Simulation summary

monoclinic CoSn intermetallic (C2/m) | AM05 | N(E) within ~0.2 eV of EF 0.779 states/eV per atom
tetragonal lanthanum platinum aluminum silicide La2Pt4Al3Si (P-4m2) | HSE06 | N(E) within ~0.2 eV of EF 0.461 states/eV per atom
cubic barium magnesium lead oxide Ba6MgPbO2 (Fm-3m), under biaxial strain of +2% in the (001) plane | HSE06 | N(E) within ~0.2 eV of EF 0.798 states/eV per atom | strain-induced change in total energy 2.870 meV per atom | mean biaxial stress (tension positive) 0.663 GPa
monoclinic Sc6CN2 (C2/m) | vdW-DF3-opt1 | N(E) within ~0.2 eV of EF 0.623 states/eV per atom
MnFePtNi5 (Amm2) | r2SCAN | N(E) within ~0.2 eV of EF 0.454 states/eV per atom | spin polarization around the Fermi energy -39.82 % | max. atomic spin moment ms 3.682 Bohr magnetons
Ta2Pd4Au3 (C2/m) | WC | N(E) within ~0.2 eV of EF 0.324 states/eV per atom
tetragonal NbCr6Mo intermetallic (P4/mmm), sheared by +1.12% between the [100] and [001] axes | r2SCAN | N(E) within ~0.2 eV of EF 0.503 states/eV per atom | strain-induced change in total energy 0.461 meV per atom | σ_shear 1.009 GPa
orthorhombic ordered SnSe0.5Te0.5 (Pmn21), constrained to the Ge2SeTe lattice | rev-vdW-DF2 | N(E) within ~0.2 eV of EF 0.089 states/eV per atom
orthorhombic Pd2AgAuZn intermetallic (Cmcm) | HSE06 | N(E) within ~0.2 eV of EF 0.228 states/eV per atom
tetragonal lanthanum neodymium tin oxide LaNd2SnO (P4/mmm), under biaxial strain of -2% in the (001) plane | PBEsol (remark: doubtful: the cells may be in different spin or electronic states, so their differences needn't come from the stated change) | N(E) within ~0.2 eV of EF 2.545 states/eV per atom | spin polarization around the Fermi energy 83.36 % | max. atomic spin moment ms 3.257 Bohr magnetons | strain-induced change in total energy -6.056 meV per atom
triclinic CaEuMg4Cu4 intermetallic (P-1) | r2SCAN | N(E) within ~0.2 eV of EF 0.632 states/eV per atom | spin polarization around the Fermi energy 30.77 % | max. atomic spin moment ms 6.512 Bohr magnetons
cubic zinc nitride ZnN (F-43m) | LDA | N(E) within ~0.2 eV of EF 0.756 states/eV per atom | ⟨vF⟩ 4.627 10⁵ m/s